First-principles data

At the PET-OMAD-S (machine-learned potential) level, CdIn4P4Se (space group R3m, rhombohedral) shows a Voigt–Reuss–Hill shear modulus of 27.60 GPa, a VRH-averaged elastic modulus E of 72.00 GPa, a C11 of 104.6 GPa, a C12 of 41.85 GPa, a C13 of 36.43 GPa and a C33 of 113.2 GPa. At the r²SCAN level, HfMo3CN3 (space group Amm2, orthorhombic) shows a volume per atom of 10.8 Å3/atom. At the PET-MAD-S 1.6 (machine-learned potential) level, Ag2HfCl6 (space group R-3) shows a volume per atom of 25.3 Å3/atom. At the DFT-LDA level, TiNb2CN2 (space group I4mm, tetragonal) shows a DOS within ~0.2 eV of EF of 0.410 states/eV per atom. At the PET-MAD-S 1.6 (machine-learned potential) level, ZrAg5Sb (space group P4/mmm, tetragonal) (remark: without LO-TO splitting) shows a highest phonon wavenumber at q = 0 (without LO–TO splitting) of 160 1/cm. At the r2SCAN+SOC level, Cd2GaAl (space group C2/m) shows a heat of formation of 0.13 eV atom⁻¹. At the HSE level, GeClBr (space group Pmn21) shows a calculated band gap of 2.84 eV. According to GGA-PBEsol, tetragonal SrHfO3 (space group I4/mcm) (+4.5% biaxial strain in the (100) plane) (remark: without LO-TO splitting) has a highest phonon wavenumber at q = 0 (without LO–TO splitting) of 758 1/cm. According to r²SCAN, rhombohedral perovskite lanthanum gallate (-2% axial strain in the [0001] direction) has a lowest zone-center optical phonon frequency (negative if imaginary) of 69.36 1/cm, an average κL at 300 K of 5.303 W/(m·K), a κph(300 K) perpendicular to the c axis of 4.926 W/(m·K), a κph ∥ c at 300 K of 6.056 W/(m·K) and an isotropic average of the lattice thermal conductivity tensor at 300 K in the absence of isotopic disorder of 5.312 W/(m·K). According to mBEEF, Ga3AlAs2Sb2 (space group Pmm2, orthorhombic) has a heat of formation of -0.31 eV atom⁻¹. At the HSE12s level, AuGa (space group P-6m2, hexagonal) shows a calculated band gap of 0.00 eV. Experiment gives AuGa (B31, Pnma) a band gap of 0 eV (a metal, no gap). According to PET-OMAD-S (machine-learned potential), In2Al4P5Sb (space group P3m1, trigonal) has a lowest zone-center optical phonon frequency (negative if imaginary) of 35.62 1/cm, an average κL at 300 K of 16.24 W/(m·K), a κph(300 K) perpendicular to the c axis of 20.23 W/(m·K), a κph ∥ c at 300 K of 8.277 W/(m·K) and an isotropic average of the lattice thermal conductivity tensor at 300 K in the absence of isotopic disorder of 16.30 W/(m·K). At the DFT-LDA level, aluminum monoselenide (space group P6_3/mmc, hexagonal) shows a volume per atom of 23.1 Å3/atom. At the SOGGA level, Co2Ni2GePb (space group P4mm, tetragonal) shows a calculated band gap of 0.00 eV. According to PET-OMAD-S (machine-learned potential), K2PdPt2Te4 (space group Fmmm, orthorhombic) has a max. Γ phonon freq. (computed cell) of 220.4 1/cm. According to HSE, SrLa2Zn3 (space group P4/mmm) has a DOS within ~0.2 eV of EF of 0.580 states/eV per atom.